First-principles data

a-SiO₂ with OH:Si = 1:6 (Si₃₆O₇₅H₆ cell), one Cl2 molecule, at one cell's lowest site, centred 3.23 Å from the nearest atom of the undisturbed glass, closest contact Cl to H 2.95 Å by rev-vdW-DF2 on r2SCAN+rVV10 geometries (remark: not checked against measurements; the glass is a bond-switching model) → energy of solution from the gas phase (negative if energetically favourable) -0.56 eV
amorphous 1:3:6 indium-gallium-zinc oxide, O atom (bonded to 1 Ga and 2 Zn; 1.66 Å from the defect) at interstitial H (charge -1; as a hydroxyl; nearest metals Zn at 2.3 Å, Zn at 2.3 Å, Zn at 2.6 Å, Zn at 2.7 Å and In at 2.8 Å) by LAK on r2SCAN geometries (remark: such values missed their lab check; a learned potential made the glass; metals trap two of the electrons, and in HSE06 such forms are almost never as stable as charge +1) → ¹⁷O quadrupole coupling constant (C_Q) 4.50 MHz
aluminum nitride AlN, Zn replacing Al next to Zr replacing Al, charge -1, spin 1/2, about Cs symmetry, nucleus: Al with 4 N at 1.86 to 1.91 Å, 3.32 Å from the atom with the most spin, mean of 2 alike by HSE06 hybrid DFT (remark: the isotropic part lacks core polarization) → principal ²⁷Al hyperfine coupling of smallest magnitude 9.96 MHz, intermediate-magnitude principal value of the ²⁷Al hyperfine tensor 10.8 MHz, largest-magnitude principal component of A(²⁷Al) 13.9 MHz
pre-reactive complex for gas-phase ligand exchange between TaH₂I₃ and BH₃ to form TaH₃I₂ and BH₂I, singlet by ωB97X-D3(BJ) → Ta–I distance (bond broken in the reaction) 2.63 Å, Ta-I Mayer bond order (bond broken by the reaction) 1.24, B–H distance (bond broken in the reaction) 1.27 Å, B-H Mayer bond order (bond broken by the reaction) 0.57, distance between the Ta and H atoms that become bonded in the reaction 1.96 Å, Ta–H Mayer BO (bond made in the reaction) 0.36
C (space group Fd-3m), Be on C's site next to Be on C's site, charge 0, spin 1, about C3v symmetry, nucleus: Be with 6 C at 1.60 to 2.04 Å and 1 Be at 1.86 Å, part of the defect, 3.12 Å from the atom with the most spin by HSE06 hybrid DFT → l = 1 component of the spin population in the atom's PAW sphere 0.049 electrons
clean (111) surface of aluminum, surface Al atom (bonded to 9 Al, and to Ga of the adsorbate; level with the adsorbate-free surface's top heavy atom; one of 3 alike) beside the adsorbed product of the step GaMe3 → GaMe2* + Me*, coverage 0.91 per nm² by r2SCAN on r2SCAN+rVV10 geometries (remark: the product may have lower forms) → Al Bader charge (ground state) 0.07 e, Bader atomic charge q(Al) in the core-hole final state, hole charge counted -1.36 e, spread of initial-state Al 2p3/2 binding-energy shifts over like sites (maximum minus minimum) 0.16 eV
GaN(101̄0) (clean surface), N atom (bonded to 2 C and Sn, and to Ga of the surface; one of 2 alike) of intact adsorbed Sn(NMe2)4, coverage 1.01 per nm² by PBEsol ΔSCF on r2SCAN+rVV10 geometries (remark: its lab check passed, but had no case like this) → N 1s BE (vs. E_vac of the adsorbate-free surface, one-point calibration to experiment) 403.70 eV, N 1s binding energy shift relative to the substrate peak 1.62 eV
amorphous InGaZnO₄ with 6.9 OH/nm², band of the Ga-O stretch of O bonded to Ga and Si (mixed with the antisymmetric Si-O stretch of O bonded to Ga and Si; the higher in wavenumber of 2 such; one mode per cell) at the reacting site after the step O-H* + O-SiMe2(NMe2)* → (O)2SiMe2* + HNMe2 (earlier: SiMe2(NMe2)2 binds at O-H and loses NMe2 as HNMe2), 1.2 nm² cell by rev-vdW-DF2 (remark: such values missed their lab check in r2SCAN+rVV10; one small patch, and a learned potential made the glass; the product may have lower forms) → wave number (harmonic) 548 cm^-1
α-quartz SiO2(10-10) with 7.6 vicinal silanols per nm², ordered monolayer of the aminosilane C10H17NSi (O-H* + R-SiMe2(NMe2) → O-SiMe2R* + HNMe2, R = phenyl), 2.55 molecules per nm², 2 per cell by r2SCAN+rVV10 on rev-vdW-DF2 geometries (remark: not checked against measurements) → grafting energy per molecule from the vapour onto the ungrafted surface (favourable when negative) -0.92 eV
reaction Ir(Me-amd)(CO)* → Ir(Me-amd)* + CO* on Si-terminated IrSi(011) (axes b < a < c) precovered with 15.3 Si per nm², 1.57 nm² cell, Me-amd: N,N'-dimethylacetamidinate by harmonic transition-state theory on optB88-vdW//rev-vdW-DF2 (remark: the same calculation in rev-vdW-DF2 missed its lab check on clean surfaces' barriers; the surface itself rearranges; the layer rearranges into a higher form than its reference, and a lower one may exist; the layer is metastable) → log10 of the reverse rate constant in s⁻¹ at 300 °C, per site at unit coverages 7.7
amorphous 1:2:1 indium-gallium-zinc oxide, O atom (bonded to 2 Ga and 1 Zn; 3.79 Å from the defect) at an O vacancy (charge +2; the missing O was bonded to 2 In, 1 Ga and 1 Zn; nearest metals Ga at 2.1 Å, In at 2.3 Å, Zn at 2.6 Å, In at 3.1 Å and Zn at 3.3 Å) by LAK on r2SCAN geometries (remark: such values missed their lab check; a learned potential made the glass) → ¹⁷O quadrupole coupling constant (C_Q) 4.67 MHz
Ge, substitutional Bi next to substitutional C, at the measured lattice, charge +1 by r2SCAN meta-GGA → 3-atom average of the Ge net atomic charge (Bader) at 2.7 Å from the defect center 0.34 e, 3-atom average of the Ge net atomic charge (Bader) at 3.4 Å from the defect center -0.02 e, 5-atom average of the Ge net atomic charge (Bader) at 4.0 Å from the defect center -0.01 e, 3-atom average of the Ge net atomic charge (Bader) at 4.8 Å from the defect center -0.01 e, 2-atom average of the Ge net atomic charge (Bader) at 5.3 Å from the defect center 0.00 e